Q: What does optB88-vdW//rev-vdW-DF2 give for the Ru(0001) surface reaction between an adsorbed hfac ligand and CH3OH* that produces H(hfac)* and CH3O* (Hhfac: hexafluoroacetylacetone (enol), hfac: hexafluoroacetylacetonate) (remark: the same calculation in rev-vdW-DF2 missed its lab check; a lower minimum lies just before the saddle)?
A: The energy barrier measured from the isolated adsorbed reactants is 0.03 eV.

Q: What does RPBE//rev-vdW-DF2 give for the elementary step *CH + *O → *C + *OH over Mo(110)?
A: The energy barrier measured from the isolated adsorbed reactants is 2.10 eV.

Task: estimate the r²SCAN+rVV10//rev-vdW-DF2 result for MoI4(a) + H(a) → MoI3(a) + HI(a) on tetragonal MoSi2(112) (Si-terminated) (remark: the same calculation in rev-vdW-DF2 missed its lab check; close to its periodic image, so may depend on the cell's size; further bonds break past the saddle).
Answer: energy barrier measured from the isolated adsorbed reactants 2.18 eV

Task: estimate the optB88-vdW//rev-vdW-DF2 result for the reaction NH3* + Br* → NH2* + HBr* on Si-terminated C49-TiSi2(021) (axes a < c < b) (remark: the same calculation in rev-vdW-DF2 missed its lab check).
Answer: energy barrier measured from the isolated adsorbed reactants 1.11 eV

Q: What does optB88-vdW//rev-vdW-DF2 give for Si2H6* + Cl* → SiH3SiH2* + HCl* on the Si-terminated IrSi(011) surface (b < a < c) (remark: the same calculation in rev-vdW-DF2 missed its lab check)?
A: The energy barrier measured from the isolated adsorbed reactants is 1.34 eV.

Q: What does rev-vdW-DF2 give for the reaction Al(CH3CH(CH2)CH3)* + H* → Al* + CH3CH(CH3)CH3* on Al-terminated RuAl(100) (remark: this method missed its lab check; a lower minimum lies just before the saddle)?
A: The energy barrier measured from the isolated adsorbed reactants is 1.33 eV.

Q: What does rev-vdW-DF2 give for the reaction of Rh(CH3CH(CH2)CH3)(CO)2* with H* to form Rh(CO)2* and CH3CH(CH3)CH3* on Al/Rh-terminated RhAl(110) (remark: this method missed its lab check)?
A: The energy barrier measured from the isolated adsorbed reactants is 0.65 eV.

Task: estimate the r²SCAN+rVV10//rev-vdW-DF2 result for the reaction CHCHCO* + O* → CCHCO* + OH* on Rh(111) (remark: the same calculation in rev-vdW-DF2 missed its lab check; the slab's lower magnetic state isn't used).
Answer: energy barrier measured from the isolated adsorbed reactants 1.42 eV

Q: What does rev-vdW-DF2 give for the reaction Mo((CH3)3CNH)N* + H* → MoN* + (CH3)3CNH2* on Mo/N-terminated β-Mo2N(001) (remark: this method missed its lab check; the saddle is only one stage's, and another may be higher; DFT didn't follow the whole path)?
A: The energy barrier measured from the isolated adsorbed reactants is 1.93 eV.

Task: estimate the optB88-vdW//rev-vdW-DF2 result for the reaction (MeCp)* + O* → cyclo[C(CH2)CHCHCHCH]* + OH* on Ir(111) (remark: the same calculation in rev-vdW-DF2 missed its lab check; the barrier may be too low, as DFT didn't follow the whole path).
Answer: energy barrier measured from the isolated adsorbed reactants 1.11 eV

Q: What does RPBE//rev-vdW-DF2 give for the reaction NH2* + O* → NH* + OH* on the Pt(111) surface?
A: The energy barrier measured from the isolated adsorbed reactants is 0.94 eV.

Task: estimate the RPBE//rev-vdW-DF2 result for the reaction Al(C2H5)2* + TiF4* → Al(C2H5)2F* + TiF3* on the Al-terminated Al3Ti(110) surface (remark: further bonds break past the saddle).
Answer: energy barrier measured from the isolated adsorbed reactants 0.72 eV